First-principles data

- Ce2CuGa3 in P3m1, trigonal: r²SCAN density 6.99 g cm⁻³, energy relative to the most stable decomposition products 11 meV atom⁻¹, atomization energy per atom 3.98 eV/atom, density of states at the Fermi energy 0.33 per eV per atom
- Zr3Ta3N in Fd-3m, cubic, B interstitial (B(i)): r²SCAN binding energy of an extra boron atom to the host lattice -0.10 eV, relaxation volume of one B interstitial 7.9 Å^3, M_tot(host cell + one B atom) − M_tot(host cell) 0.00 μB
- 3R-NbSe2 in R3m: r²SCAN+rVV10 density 6.16 g cm⁻³, energy relative to the most stable decomposition products -48 meV atom⁻¹, atomization energy per atom 5.04 eV/atom, density of states at the Fermi energy 0.36 per eV per atom; vs experiment: NbSe2 (P63/mmc): density 6.3 g/cm³
- Y2Ir2Ge in Immm: r²SCAN B0 138 GPa
- Zn2PN3 in Cmc21: r²SCAN+U, scaled to measurement Eem(Mn²⁺) from r²SCAN+U 2.05 eV
- Ta6Ga5 in P63/mmc: r²SCAN crystal elongation from the Wulff construction 1, particle flatness (Wulff model) 1.06, relative area of the most exposed facet family in the Wulff construction 45.2 %, area-averaged γ of the equilibrium crystal shape (ECS) 2.21 J m⁻², formation energy of a 5 nm nanoparticle 0.032 eV/atom, sphericity Ψ of the equilibrium particle shape 0.96
- GeSiS4 in I-4, tetragonal, As dopant on a S site (As(S)): r²SCAN, against HSE06's band edges donor level below the CBM 2.71 eV, acceptor transition level relative to the valence band maximum 2.28 eV, ionization energy of the deepest defect level, measured from the nearer band edge 1.30 eV
- STAS (Sr3Al3TaSi2O14): HSE06 calculated energy band gap 6.41 eV
- La5In3 in I4/mcm, tetragonal: r²SCAN+rVV10 G 18 GPa, E 46 GPa
- PbHfO3 in Amm2: r²SCAN+rVV10 magnetic moment per atom 0.00 μB per atom
- δ-Ce11O20: r²SCAN (remark: the magnetic order is undecided) maximum local magnetic moment 0.50 μB, Js 0.10 T, E(lowest non-FM order) − E(FM) 3 meV per magnetic atom
- Cu2HgSiTe2Se2 in C2: r²SCAN+rVV10 calculated energy band gap 0.23 eV
- Lu3BC3 in Cmcm, orthorhombic, (201) face: r²SCAN surface formation energy 1.60 J m⁻²
- K2HgSnTe4 in I-42m, tetragonal, (100) face: r²SCAN ionization potential (IP) 5.50 eV
- Ti3WMo2B4 in Amm2, orthorhombic, (113) face: r²SCAN surface formation energy 3.27 J m⁻²
- Fe8Al3 in R-3m: r²SCAN density 6.55 g cm⁻³, energy relative to the most stable decomposition products 25 meV atom⁻¹, atomization energy per atom 4.55 eV/atom, density of states at the Fermi energy 0.73 per eV per atom
- ZnO (zinc oxide): HISS HISS-predicted energy gap 3.45 eV, calculated excess of the smallest direct bandgap over the fundamental bandgap at the HISS level 0.00 eV; vs experiment: band gap 3.25 eV (direct)
- Mg5Pt10Si16 in F-43m, cubic: r²SCAN G 69 GPa, E 179 GPa
- Fe5Ni4 in I4/mmm, tetragonal, (100) face: r²SCAN surface formation energy 2.42 J m⁻²
- Cs3RbCu4(SO4)8 in P-1, triclinic: r²SCAN+U maximum local magnetic moment 1.02 μB, Js 0.00 T, E(lowest non-FM order) − E(FM) -15 meV per magnetic atom
- CuNbO3F in P-1, triclinic: r²SCAN+U G 51 GPa, E 132 GPa
- AgZnInSe3 in C2221: HSE06 calculated energy band gap 1.25 eV
- Mg2IrAl3 in P63/mmc, (10-10) surface: r²SCAN electron work function 3.77 eV
- cobalt chromite spinel: r²SCAN+U energy gain of noncollinear order over the lowest collinear state 0.0 meV per magnetic atom, noncollinear stabilization energy with the crystal structure held fixed 0.0 meV per magnetic atom, E(lowest coplanar or collinear) − E(noncoplanar) 0.0 meV per magnetic atom, stabilisation energy of the lowest-energy order found (collinear or non-collinear) with respect to the candidate's own magnetic order 0.0 meV per magnetic atom, net magnetization per magnetic atom after relaxation of the spin directions 1.00 μB, magnetization allowing for noncollinear spins 0.48 T